Simulation summary

* W(110) with a (2×1) array of threefold-coordinated O adatoms at a coverage of 0.5 ML, aniline adsorbed, 1.13 nm² cell: transition-state theory on rev-vdW-DF2//r2SCAN+rVV10 (remark: not checked against measurements) k$_B$ T² d ln k$_{des}$/dT for molecular desorption at 250 °C 1.05 eV, decadic logarithm of the molecular desorption rate constant in s⁻¹ at 150 °C 5.4, decadic logarithm of the molecular desorption rate constant in s⁻¹ at 250 °C 7.9, decadic logarithm of the molecular desorption rate constant in s⁻¹ at 350 °C 9.5, decadic logarithm of the molecular desorption rate constant in s⁻¹ at 450 °C 10.6
* methylated amorphous SiO2 (a model of SiOCH), with 2.8 Si-CH3 and 1.4 OH per nm², trimethoxy(propyl)silane adsorbed, 1.45 nm² cell: transition-state theory on optB88-vdW//r2SCAN+rVV10 (remark: not checked against measurements; one patch of a glass that a learned potential made; the slab may have a lower form) k$_B$ T² d ln k$_{des}$/dT for molecular desorption at 250 °C 1.15 eV, decadic logarithm of the molecular desorption rate constant in s⁻¹ at 150 °C 5.8, decadic logarithm of the molecular desorption rate constant in s⁻¹ at 250 °C 8.5, decadic logarithm of the molecular desorption rate constant in s⁻¹ at 350 °C 10.3, decadic logarithm of the molecular desorption rate constant in s⁻¹ at 450 °C 11.5
* a-TiO$_2$ slab with 4.1 surface OH per nm², HfCl4 adsorbed on a full inhibitor layer of butylphosphonic acid (bound by BuPO3H2 + OH* → PC4H10O3* + H2O; 3.4 per nm²), 1.46 nm² cell: transition-state theory on HSE06-D3(BJ)//r2SCAN+rVV10 (remark: not checked against measurements; one patch of a glass that a learned potential made; with estimated vibrations) k$_B$ T² d ln k$_{des}$/dT for molecular desorption at 250 °C 1.73 eV, decadic logarithm of the molecular desorption rate constant in s⁻¹ at 150 °C -3.3, decadic logarithm of the molecular desorption rate constant in s⁻¹ at 250 °C 0.7, decadic logarithm of the molecular desorption rate constant in s⁻¹ at 350 °C 3.4
* Co (0001), bare, HfCl4 adsorbed on a full inhibitor layer of acetylacetone (enol) (bound by Hacac → C5H7O2* + ½ H2; 2.7 per nm²), less one molecule per cell,, 1.47 nm² cell: transition-state theory on rev-vdW-DF2//r2SCAN+rVV10 (remark: not checked against measurements; with estimated vibrations) k$_B$ T² d ln k$_{des}$/dT for molecular desorption at 250 °C 1.91 eV, decadic logarithm of the molecular desorption rate constant in s⁻¹ at 150 °C -5.2, decadic logarithm of the molecular desorption rate constant in s⁻¹ at 250 °C -0.9, decadic logarithm of the molecular desorption rate constant in s⁻¹ at 350 °C 2.1
* bare Mo(110), butanoic acid adsorbed, 1.12 nm² cell: transition-state theory on rev-vdW-DF2//r2SCAN+rVV10 (remark: this method missed its lab check on desorption) k$_B$ T² d ln k$_{des}$/dT for molecular desorption at 250 °C 1.76 eV, decadic logarithm of the molecular desorption rate constant in s⁻¹ at 150 °C -2.6, decadic logarithm of the molecular desorption rate constant in s⁻¹ at 250 °C 1.5, decadic logarithm of the molecular desorption rate constant in s⁻¹ at 350 °C 4.2, decadic logarithm of the molecular desorption rate constant in s⁻¹ at 450 °C 6.1
* amorphous HfO2 with 6.7 OH per nm², HfI4 adsorbed on a full inhibitor layer of aniline (bound by aniline + OH* → C6H6N* + H2O; 4.2 per nm²), less one molecule per cell,, 1.19 nm² cell: transition-state theory on HSE06-D3(BJ)//r2SCAN+rVV10 (remark: not checked against measurements; one patch of a glass that a learned potential made; with estimated vibrations) k$_B$ T² d ln k$_{des}$/dT for molecular desorption at 250 °C 0.99 eV, decadic logarithm of the molecular desorption rate constant in s⁻¹ at 150 °C 6.0, decadic logarithm of the molecular desorption rate constant in s⁻¹ at 250 °C 8.3, decadic logarithm of the molecular desorption rate constant in s⁻¹ at 350 °C 9.8
* β-Si3N4(0001) with 6.0 OH and 6.0 NH per nm², trichloro(cyclopentadienyl)hafnium adsorbed, 1.50 nm² cell: transition-state theory on optB88-vdW//r2SCAN+rVV10 (remark: not checked against measurements; includes a surface proton's move; the slab has a lower form) k$_B$ T² d ln k$_{des}$/dT for molecular desorption at 250 °C 1.16 eV, decadic logarithm of the molecular desorption rate constant in s⁻¹ at 150 °C 5.0, decadic logarithm of the molecular desorption rate constant in s⁻¹ at 250 °C 7.6, decadic logarithm of the molecular desorption rate constant in s⁻¹ at 350 °C 9.4, decadic logarithm of the molecular desorption rate constant in s⁻¹ at 450 °C 10.7
* bare TiN(100) slab, (2,4-dimethylpentadienyl)(ethylcyclopentadienyl)ruthenium adsorbed on a full inhibitor layer of butanal (bound by butanal → C4H7O* + ½ H2; 5.6 per nm²), less one molecule per cell,, 1.78 nm² cell: transition-state theory on r2SCAN+rVV10 (remark: not checked against measurements; with estimated vibrations) k$_B$ T² d ln k$_{des}$/dT for molecular desorption at 250 °C 0.68 eV, log10 of the prefactor of molecular desorption in s⁻¹ at 250 °C 18.9, decadic logarithm of the molecular desorption rate constant in s⁻¹ at 150 °C 10.7, decadic logarithm of the molecular desorption rate constant in s⁻¹ at 250 °C 12.3
* amorphous Al2O3 with 7.2 OH per nm², 1,2-ethanedithiol adsorbed, 1.11 nm² cell: transition-state theory on rev-vdW-DF2//r2SCAN+rVV10 (remark: not checked against measurements; one patch of a glass that a learned potential made; the slab has a lower form) k$_B$ T² d ln k$_{des}$/dT for molecular desorption at 250 °C 0.88 eV, decadic logarithm of the molecular desorption rate constant in s⁻¹ at 150 °C 7.5, decadic logarithm of the molecular desorption rate constant in s⁻¹ at 250 °C 9.5, decadic logarithm of the molecular desorption rate constant in s⁻¹ at 350 °C 10.9, decadic logarithm of the molecular desorption rate constant in s⁻¹ at 450 °C 11.8
* Cu (111), bare, (cyclopentadienyl)tris(dimethylamido)hafnium adsorbed on a full inhibitor layer of 1,2,4-triazole (bound by triazole → C2H2N3* + ½ H2; 5.4 per nm²), less one molecule per cell,, 1.48 nm² cell: transition-state theory on rev-vdW-DF2//r2SCAN+rVV10 (remark: not checked against measurements; the inhibitors move aside, over an unknown barrier; with estimated vibrations) k$_B$ T² d ln k$_{des}$/dT for molecular desorption at 250 °C 1.18 eV, decadic logarithm of the molecular desorption rate constant in s⁻¹ at 150 °C 5.4, decadic logarithm of the molecular desorption rate constant in s⁻¹ at 250 °C 8.1, decadic logarithm of the molecular desorption rate constant in s⁻¹ at 350 °C 9.9
* NiSi(010) without adsorbates, in the Pnma convention that takes b as the shortest axis, (dimethylamino)trimethylsilane adsorbed, 1.13 nm² cell: transition-state theory on rev-vdW-DF2//r2SCAN+rVV10 (remark: not checked against measurements; the slab has a lower form) k$_B$ T² d ln k$_{des}$/dT for molecular desorption at 250 °C 1.19 eV, decadic logarithm of the molecular desorption rate constant in s⁻¹ at 150 °C 5.0, decadic logarithm of the molecular desorption rate constant in s⁻¹ at 250 °C 7.7, decadic logarithm of the molecular desorption rate constant in s⁻¹ at 350 °C 9.5, decadic logarithm of the molecular desorption rate constant in s⁻¹ at 450 °C 10.8
* amorphous WO3 with 4.1 OH per nm² (a model of tungsten's native oxide), butylphosphonic acid adsorbed, 1.46 nm² cell: transition-state theory on r2SCAN+rVV10 (remark: not checked against measurements; one patch of a glass that a learned potential made) k$_B$ T² d ln k$_{des}$/dT for molecular desorption at 250 °C 1.65 eV, log10 of the prefactor of molecular desorption in s⁻¹ at 250 °C 19.9, decadic logarithm of the molecular desorption rate constant in s⁻¹ at 150 °C 0.2, decadic logarithm of the molecular desorption rate constant in s⁻¹ at 250 °C 4.0, decadic logarithm of the molecular desorption rate constant in s⁻¹ at 350 °C 6.5, decadic logarithm of the molecular desorption rate constant in s⁻¹ at 450 °C 8.3
* Ru (0001), bare, acetic acid adsorbed, 1.01 nm² cell: transition-state theory on rev-vdW-DF2//r2SCAN+rVV10 (remark: this method missed its lab check on desorption) k$_B$ T² d ln k$_{des}$/dT for molecular desorption at 250 °C 0.86 eV, decadic logarithm of the molecular desorption rate constant in s⁻¹ at 150 °C 6.4, decadic logarithm of the molecular desorption rate constant in s⁻¹ at 250 °C 8.4, decadic logarithm of the molecular desorption rate constant in s⁻¹ at 350 °C 9.7, decadic logarithm of the molecular desorption rate constant in s⁻¹ at 450 °C 10.6
* amorphous Ta2O5 with 4.7 OH per nm², tricarbonyl(trimethylenemethane)ruthenium adsorbed on a full inhibitor layer of butanethiol (bound by BuSH + OH* → C4H9S* + H2O; 3.1 per nm²), less one molecule per cell,, 1.27 nm² cell: transition-state theory on optB88-vdW//r2SCAN+rVV10 (remark: not checked against measurements; one patch of a glass that a learned potential made; the slab has a lower form; with estimated vibrations) k$_B$ T² d ln k$_{des}$/dT for molecular desorption at 250 °C 1.14 eV, decadic logarithm of the molecular desorption rate constant in s⁻¹ at 150 °C 4.0, decadic logarithm of the molecular desorption rate constant in s⁻¹ at 250 °C 6.6, decadic logarithm of the molecular desorption rate constant in s⁻¹ at 350 °C 8.3
* hydroxylated m-ZrO$_2$($\bar{1}$11) with 4.5 bridging OH/nm², bis(cyclopentadienyl)ruthenium adsorbed, 1.33 nm² cell: transition-state theory on rev-vdW-DF2//r2SCAN+rVV10 (remark: not checked against measurements) k$_B$ T² d ln k$_{des}$/dT for molecular desorption at 250 °C 0.59 eV, decadic logarithm of the molecular desorption rate constant in s⁻¹ at 150 °C 9.6, decadic logarithm of the molecular desorption rate constant in s⁻¹ at 250 °C 10.9, decadic logarithm of the molecular desorption rate constant in s⁻¹ at 350 °C 11.8, decadic logarithm of the molecular desorption rate constant in s⁻¹ at 450 °C 12.5